We ran DFT (r2SCAN) on tetragonal Cu₂EuBaSe₂F₂ [P4mm] and found that its power reflection coefficient at 589 nm is 20.35 %, its refractive index at a wavelength of 589 nm is 2.623, its extinction coefficient at 589 nm is 0.216, its refractive index at a wavelength of 193 nm is 2.566 and its extinction coefficient at 193 nm is 0.891.
When orthorhombic HfYNO₂ [I2₁2₁2₁] is calculated with hybrid DFT (HSE06), the formation enthalpy is -3.01 eV/atom.
When periclase (magnesia) is calculated with LDA+U, the Poisson's ratio from the Hill-averaged bulk and shear moduli is 0.192, the longitudinal wave velocity of the polycrystalline aggregate is 9.804 km/s, the transverse elastic wave velocity in the polycrystal is 6.052 km/s and the Debye temperature derived from elastic moduli is 955.2 K. In the lab, MgO (Fm-3m) shows a Poisson's ratio of 0.18 (rock salt, 293 K), a longitudinal speed of sound of 9.661 km/s, a transverse speed of sound of 6.039 km/s (rock salt, 293 K, Hill average of single-crystal constants, resonance) and a Debye temperature of 945 K (300 K, from elastic constants).
We ran rVV10 on monoclinic VHfS₃Se [Pm] and found that its B0 is 39 GPa.
We ran WC on tetragonal NbZr₂Sb [P4/mmm] and found that its calculated band gap is 0.00 eV.
We ran r2SCAN+D3(BJ) on monoclinic Mo₃SSe₅ [Cm] (-0.75% (001) biaxial strain) and found that its mean atomic volume is 19.8 Å³/atom.
When rhombohedral CoFe₃Si₄ [R3] is calculated with hybrid DFT (HSE06) (remark: doubtful), the mean atomic volume is 11.1 Å³/atom.
We ran BEEF-vdW on MgScInSiO6 [R3] (on the lattice of MgAlInSiO6) (remark: doubtful) and found that its direction-averaged hole mass mh (harmonic mean) is 3.149 m₀.